DFT results

[transition-state theory on HSE06-D3(BJ)//r²SCAN+rVV10] amorphous MoO3 with 4.1 OH per nm² (a model of molybdenum's native oxide), carrying the product of Ru(PhEt)(Et-chd) → Ru(PhEt)* + Et-chd, reaction Ru(PhEt)* + H2 → RuH(PhEt·H)*, in-plane cell area 1.46 nm², pressure of the gas 10 Pa (remark: not checked against measurements; a lower path may exist; a structure isn't fully relaxed; an approximate top, which may be no true saddle; includes a rearrangement of the surface; its electronic state is in doubt; one patch of a glass that a learned potential made; the precursor's own reaction is doubtful; with estimated vibrations): log10 of the rate constant of the reaction from the adsorbed state in s⁻¹ (250 °C) = 1.2
[transition-state theory on rev-vdW-DF2//r²SCAN+rVV10] clean W(110) surface, reaction [C6H6N]* + MoF6 → F* + [C6H6N]MoF5* at a full inhibitor layer of aniline (bound by aniline → C6H6N* + ½ H2; 2.7 per nm²), in-plane cell area 1.48 nm², pressure of the gas 10 Pa (remark: not checked against measurements; an unconfirmed saddle; with estimated vibrations): log10 of the rate constant of the reaction from the adsorbed state in s⁻¹ (400 °C) = 4.9
[transition-state theory on ωB97M-V//r²SCAN+rVV10] hydroxylated wurtzite ZnO(0001) (5.6 bridging OH/nm²), reaction O-H* + HfCl4 → O-HfCl3* + HCl at a full inhibitor layer of (dimethylamino)trimethylsilane (bound by SiMe3(NMe2) + H* → SiC3H9* + C2H7N; 2.8 per nm²), in-plane cell area 1.44 nm², pressure of the gas 10 Pa (remark: not checked against measurements; a surface atom is drawn up, over an unknown barrier; from a constrained structure, not a true saddle; other bonds change too; the polar slab has an unscreened field; the top may be a constrained point on the way into the layer; with estimated vibrations): log10 of the rate constant of the reaction from the adsorbed state in s⁻¹ (250 °C) = 7.3
[transition-state theory on optB88-vdW//r²SCAN+rVV10] clean Ru(0001) surface, reaction HfCl4 → HfCl3* + Cl* at a full inhibitor layer of CF3C2H4SH (bound by CF3C2H4SH → C3H4SF3* + ½ H2; 5.7 per nm²), less one molecule per cell,, in-plane cell area 1.57 nm², pressure of the gas 10 Pa (remark: not checked against measurements; from a constrained structure, not a true saddle; the inhibitors move aside, over an unknown barrier; the reference layer relaxed to a lower form; the top may be a constrained point on the way into the layer; with estimated vibrations): log10 of the rate constant of the reaction from the adsorbed state in s⁻¹ (250 °C) = 1.9